Computed values

- InGaSnF₆ (space group #156), hole transport: HSE06+SOC Seebeck coefficient at 900 K and a carrier concentration of 1e+18 cm⁻³ 816 uV/K, Seebeck coefficient at 900 K and a carrier concentration of 1e+19 cm⁻³ 618 uV/K, Seebeck coefficient at 900 K and a carrier concentration of 1e+20 cm⁻³ 419 uV/K, Seebeck coefficient at 900 K and a carrier concentration of 1e+21 cm⁻³ 219 uV/K
- ZnPd₂PtO₆ (space group #65), hole transport: r2SCAN+SOC (remark: The undoped crystal's own electrons and holes change the coefficient by 10 μV/K or more up to 10²⁰ per cm³ at 300 K, up to 10²¹ at 600 K and up to 10²¹ at 900 K, and the second set's often at heavier doping and lower temperature too. Those values hang on the overlap, and on giving electrons and holes the same relaxation time. r2SCAN can close a real gap. HSE06 gives these bands a gap of 0.11 eV) Seebeck coefficient at 900 K and a carrier concentration of 1e+18 cm⁻³ 69 uV/K, Seebeck coefficient at 900 K and a carrier concentration of 1e+19 cm⁻³ 70 uV/K, Seebeck coefficient at 900 K and a carrier concentration of 1e+20 cm⁻³ 77 uV/K, Seebeck coefficient at 900 K and a carrier concentration of 1e+21 cm⁻³ 95 uV/K
- Cs₂PdF₆ (space group #225), hole transport: HSE06+SOC (remark: The holes are so heavy that they may hop rather than move in bands, which the calculation assumes) Seebeck coefficient at 900 K and a carrier concentration of 1e+18 cm⁻³ 928 uV/K, Seebeck coefficient at 900 K and a carrier concentration of 1e+19 cm⁻³ 730 uV/K, Seebeck coefficient at 900 K and a carrier concentration of 1e+20 cm⁻³ 532 uV/K, Seebeck coefficient at 900 K and a carrier concentration of 1e+21 cm⁻³ 332 uV/K
- Ag₄TiSe₄ (space group #121), hole transport: r2SCAN+SOC (remark: The undoped crystal's own electrons and holes change the coefficient by 10 μV/K or more up to 10¹⁸ per cm³ at 900 K, and the second set's often at heavier doping and lower temperature too. Those values hang on the gap, and on giving electrons and holes the same relaxation time. r2SCAN usually makes a gap too narrow. HSE06 gives these bands a gap of 1.92 eV) Seebeck coefficient at 900 K and a carrier concentration of 1e+18 cm⁻³ 722 uV/K, Seebeck coefficient at 900 K and a carrier concentration of 1e+19 cm⁻³ 544 uV/K, Seebeck coefficient at 900 K and a carrier concentration of 1e+20 cm⁻³ 347 uV/K, Seebeck coefficient at 900 K and a carrier concentration of 1e+21 cm⁻³ 165 uV/K